Computed values

Task: estimate the transition-state theory on PBEsol with r2SCAN+rVV10's prefactor result for a single Al adatom at a B-type step on Al(111) with Mg in every other edge site (remark: the same calculation in r2SCAN+rVV10 missed its lab check on barriers; the added element's arrangement is assumed; only a scale, as the barrier is under 3 kT).
Answer: rate per path of hopping on the terrace (25 °C) 1.2e+11 s⁻¹, rate per path of hopping on the terrace (100 °C) 2.2e+11 s⁻¹, rate per path of hopping on the terrace (250 °C) 4.3e+11 s⁻¹ and rate per path of hopping on the terrace (400 °C) 6.2e+11 s⁻¹